Computed values

Crystal & Symmetry & Case & Functional & Mean of the two principal surface stresses (tension positive) [N/m] \\
\hline
tetragonal Ba2O (100) surface & No. 129 & outermost layer Ba2O, subsurface Ba2O & r²SCAN+rVV10 & 0.8 \\
tetragonal Cu2GdSi2 (001) surface & No. 139 & outermost layer a half-occupied layer of Gd, subsurface Si & DFT (r2SCAN) & 0.5 \\
hexagonal AuPrSn (10-12) surface & No. 194 & outermost layer AuSn, subsurface 2 Pr & DFT (r2SCAN) & 1.0 \\
LaMgNi4 & F-43m & (100) surface, ending in half a plane of La over 2 Ni & DFT (r2SCAN) & 2.4 \\
tetragonal Bi4Sc5Te (100) surface & No. 87 & outermost layer a half-occupied layer of ScTe, subsurface ScBi & r²SCAN+rVV10 & 0.8 \\
BaLa2FeS5 & I4/mcm & (101) surface, ending in half a plane of S over La & DFT (r2SCAN) & 0.3 \\
hafnium indium carbide MAX phase (10-10) surface & - & outermost layer In (out of Hf2In), subsurface 2 Hf (out of Hf2In) and 2 C & DFT (r2SCAN) & 1.6 \\
tetragonal tungsten trioxide (111) surface & No. 129 & outermost layer a half-occupied layer of O, subsurface W & DFT (r2SCAN) & 2.3 \\